Simulation summary

gamma-SnF2 [P41212], +1% biaxial strain in the (001) plane
functional: GGA-PBEsol
remark: without LO-TO splitting
maximum zone-center phonon frequency (no LO-TO splitting): 413 cm-1

ordered Sc0.5In0.5N [#8]
functional: MACE-MPA-0 (machine-learned potential)
min. optical phonon freq. at Γ (imag. as negative): 95.18 cm-1

ordered SrZr0.5Ti0.5O3 [#87]
functional: HSEsol
calculated lowest direct bandgap: 4.259 eV

wurtzite ZnTe [P63mc], +2.4% biaxial strain in the (0001) plane
functional: GGA-PBE
unit cell dimension a: 4.465 Å
c: 7.091 Å
mass per unit volume: 5.236 g/cm^3
mean nearest-neighbour (NN) spacing: 2.686 Å
min. Zn–1NN distance: 2.686 Å
longest Zn–neighbour distance in the first coordination sphere: 2.717 Å
expt.: unstrained ZnTe (cubic, F-43m): density = 5.67 g/cm³ (single crystal); unstrained ZnTe (wurtzite, P63mc): a = 4.31, c = 7.09 Å (298 K)

Nb2WMoS8 [P3m1], +1% biaxial strain in the (0001) plane
functional: GFN1-xTB (tight binding)
remark: doubtful: it relaxed to a cell whose proportions differ from the given one's by over 8%
electronic density of states near the Fermi level (within about 0.4 eV): 0.481 states/eV per atom
strain energy: 2.041 meV/atom
average in-plane stress (tensile positive): 1.714 GPa

Cd2Ni3Mn3C2 [#99]
functional: GGA-PBE
E_f: 0.03 eV per atom

Ru3MoV2Si3 [#38], at the lattice parameters of Ta2MoRu3Si3
functional: r2SCAN+rVV10
electronic density of states near the Fermi level (within about 0.2 eV): 0.924 states/eV per atom

Pb3ZrTi2O9 [P4mm]
functional: r2SCAN meta-GGA
remark: doubtful: it includes the strain energy of another functional's geometry
E_f: -2.63 eV per atom